Calculated properties

Calculations on awaruite (Ni₃Fe) with WC yield a density of states N(E) averaged over approximately EF ± 0.2 eV of 0.751 states/eV per atom, a degree of spin polarisation around EF of -57.99 % and a max. atomic spin moment ms of 2.825 Bohr magnetons. In the lab, Ni3Fe (Pm-3m) shows an ordered moment of 3 μB (for Fe, ordered alloy, approximate value, neutron scattering). With DFT (PBE), we obtain for B32 NaIn (001) (3.7 Å slab) a density of states N(E) averaged over approximately EF ± 0.2 eV of 0.482 states/eV per atom. With DFT (PBEsol), we obtain for the (110) surface of NiCuZn2 [Pmmm] (10.4 Å film) a density of states N(E) averaged over approximately EF ± 0.2 eV of 0.435 states/eV per atom. With DFT (PBEsol), we obtain for the (010) surface of monoclinic CuF2 [P21/c] (4.6 Å film) (remark: doubtful) a density of states N(E) averaged over approximately EF ± 0.2 eV of 1.050 states/eV per atom. With LDA (VWN), we obtain for the (11-20) surface of θ-TaN [P-6m2] (10.2 Å film) a density of states N(E) averaged over approximately EF ± 0.2 eV of 0.434 states/eV per atom. With DFT (PBEsol), we obtain for Ag1 Al5 (100) [C2/m] (14.1 Å slab) (remark: doubtful) a density of states N(E) averaged over approximately EF ± 0.2 eV of 0.384 states/eV per atom. With vdW-DF, we obtain for Ag2 Cu1 Sn1 (100) [Pmn2₁] (9.2 Å slab) a density of states N(E) averaged over approximately EF ± 0.2 eV of 0.232 states/eV per atom. With DFT (PBEsol), we obtain for a (110)-oriented film of Co1 Fe1 (roughly 10 angstroms thick) a density of states N(E) averaged over approximately EF ± 0.2 eV of 0.661 states/eV per atom, a degree of spin polarisation around EF of -52.08 % and a max. atomic spin moment ms of 2.847 Bohr magnetons. Calculations on B2 HfCo with DFT (PBE) (remark: not the ground state) yield a density of states N(E) averaged over approximately EF ± 0.2 eV of 0.581 states/eV per atom, a mean Fermi velocity ⟨vF⟩ of 4.650 10⁵ m/s, a degree of spin polarisation around EF of 40.42 % and a max. atomic spin moment ms of 1.132 Bohr magnetons. Calculations on a (001)-oriented film of Co1 Si1 (thickness ≈ 9 Å, Ru substituted for the outermost Co) with DFT-LDA yield a density of states N(E) averaged over approximately EF ± 0.2 eV of 0.499 states/eV per atom. With DFT-LDA, we obtain for the (100) surface of HfMoN2 [Pnnm] (10.1 Å film) a density of states N(E) averaged over approximately EF ± 0.2 eV of 0.637 states/eV per atom. Calculations on CuAl2S4 [R3m] with DFT-LDA yield a density of states N(E) averaged over approximately EF ± 0.2 eV of 0.243 states/eV per atom. With DFT-LDA, we obtain for the (100) surface of Ni4As3Bi [Imm2] (5.5 Å film) a density of states N(E) averaged over approximately EF ± 0.2 eV of 0.490 states/eV per atom. Calculations on Al1 C1 Nb1 Ti1 (112̄0) [P6̄m2] (6.1 Å slab) with DFT (PBE) yield a density of states N(E) averaged over approximately EF ± 0.2 eV of 0.652 states/eV per atom. With DFT-LDA, we obtain for the (010) surface of HfTiSi4 [Amm2] (7.2 Å film) a density of states N(E) averaged over approximately EF ± 0.2 eV of 0.704 states/eV per atom. With vdW-DF-cx, we obtain for Co4 Fe1 [Immm] a density of states N(E) averaged over approximately EF ± 0.2 eV of 1.016 states/eV per atom, a degree of spin polarisation around EF of -67.87 % and a max. atomic spin moment ms of 2.603 Bohr magnetons.